Calculated properties

PBEsol ΔSCF on r²SCAN+rVV10 geometries gives a surface Co atom (bonded to 9 Co, and to C of the adsorbate; 0.1 Å above the adsorbate-free surface's top heavy atom; one of 2 alike) beside reacted RuCp2 (split into C10H9Ru (on Co) and H (on Co)) on bare Co(0001) (coverage 1.19 per nm²) (remark: its lab check passed, but had no case like this; other products may be lower; about the mean of a spin-split line) a core-level Co 2p3/2 binding-energy shift (relative to the substrate's own line) of -0.21 eV.